Computed values

compound; symmetry; system; method; result; expt.
B2 AlRu; -; -; SCAN; "density of states within about 0.2 eV of the Fermi energy 0.751 states/eV per atom; average v_F 5.894 10⁵ m/s"; -
ordered Ta0.5Nb0.5Se1.5Te0.5; No. 156; -; rVV10; "theoretical density 7.273 g cm⁻³; nearest-neighbor distance averaged over all atoms 2.670 Å; cell length a 3.554 Å; cell parameter along the c axis 13.32 Å; mean bond length between the Nb site and its 6 nearest neighbours 2.730 Å"; -
AlBiFe2O6; R3; +0.75% uniaxial strain along [0001]; MACE-MPA-0 (machine-learned potential); average volume per atom 11.5 Å^3/atom; -
WVN2 (tungsten vanadium nitride); No. 156; under +5.4% shear between [1-100] and [11-20]; DFT (LDA); "nearest-neighbor distance averaged over all atoms 1.872 Å; smallest first-neighbour distance of tungsten 1.958 Å; maximum distance from W to its first-shell neighbors 2.079 Å"; -
ScMnWO6 (scandium manganese tungsten oxide); No. 15; -; PBE+U; maximum site-projected spin moment 3.840 μ_B; -
GaAlInP3 (gallium aluminum indium phosphide); No. 1; -; PET-OMAD-S+D3(BJ) (machine-learned potential); average volume per atom 21.3 Å^3/atom; -
cubic O3SrTi; No. 221; (111) biaxial strain, ε = +1%; DFT-PBE; calculated E_gap 1.73 eV; unstrained O3SrTi (perovskite, Pm-3m): band gap 3.25 eV (indirect)
TiMoGe (titanium molybdenum germanide); No. 156; -; DFT (LDA); calculated E_gap 0.00 eV; -